DFT results

With transition-state theory on RPBE-D3(0) on r2SCAN+rVV10 geometries, we obtain for one Se atom on free-standing graphene with a six-atom hole (one ring) whose 6 rim atoms each carry one H (remark: not checked against measurements; the atom probably desorbs more easily than it passes; rough, by a factor of ten or more; no tunnelling) a log10 of the rate of crossing the barrier through the sheet in s⁻¹ (from where it lands, 25 °C) of -4.9 and a log10 of the rate of crossing the barrier through the sheet in s⁻¹ (from where it lands, 400 °C) of 4.7.